When Al₃CrHg₂O₈ (R3̄m, rhombohedral) is calculated with r2SCAN, the electron effective mass m* is 0.27 m_e. We ran MS2 on Al₃S₂ (R3̄m, rhombohedral) and found that its density of electronic states g(E) within roughly 0.2 eV on either side of the Fermi level is 0.408 states/eV per atom. When Cu2Cr3TaS8 (R-3m) (spins 120° order) is calculated with HISS (remark: doubtful), the calculated lowest direct bandgap is 0.492 eV. When Mo₁₁W (Immm, orthorhombic) is calculated with rMS-RPBEl, the calculated bandgap energy is 0.00 eV. When Ni₂PdPtFe₆ (P4mm, tetragonal) ((001)-plane biaxial strain: -4.5%, cell clamped out of plane) is calculated with MACE-MPA-0 (machine-learned potential), the total energy per atom referenced to zero strain is 54.76 meV per atom and the average in-plane stress (tensile positive) is -16.91 GPa. When Fe9Al8In4 (P1) (+1.5% biaxial strain in the (100) plane) is calculated with PBEsol, the distance from indium to the furthest atom in its first coordination sphere is 3.311 angstrom and the perpendicular strain ε_⊥ along the (100) normal is -1.036 %. When C₁₀H₂F₄O₂Te (P1̄, triclinic) is calculated with LDA, the electron effective mass m* is 1.06 m_e. When GaAlNi₃Ta (P4mm, tetragonal) is calculated with MS-PBEl, the ΔE_f is -0.44 eV/atom. When Ir₄FeSr₂Ge₃ (P4̄m2, tetragonal) (under uniaxial strain of -0.75% in the [110] direction) is calculated with r2SCAN, the net spin moment is 0.37 Bohr magnetons per atom. We ran MS1 on GaNi₂Mg (Fm3̄m, cubic) and found that its ΔE_f is -0.33 eV/atom. When SrRa₄Te₅ (R3̄m, rhombohedral) is calculated with PET-MAD-S 1.6 (machine-learned potential), the lowest ω_opt(Γ) (< 0 if imaginary) is 26.49 cm⁻¹. When CsCuBr3 (P63/mmc) is calculated with PBEsol (remark: doubtful), the ΔE_f is -1.03 eV/atom. We ran PBEsol on Mo₁₃Nb₃ (Amm2, orthorhombic) (under 5 GPa) and found that its density of electronic states g(E) within roughly 0.4 eV on either side of the Fermi level is 0.554 states/eV per atom. When C7H5IO2 (P21) is calculated with DD-r2SCANH, the calculated bandgap energy is 4.08 eV. When PbSrK₂I₆ (Fm3̄m, cubic) (in the unit cell of K₂CaPbI₆) is calculated with HSE06, the mean nearest-neighbour (NN) spacing is 3.378 angstrom and the mean bond length between the Sr site and its 6 nearest neighbours is 3.144 angstrom. We ran PET-OMat-S (machine-learned potential) on TiTa5Ge3 (R3) (+0.8% biaxial strain in the (0001) plane) and found that its total energy per atom referenced to zero strain is 1.394 meV per atom and its average in-plane stress (tensile positive) is 1.515 GPa.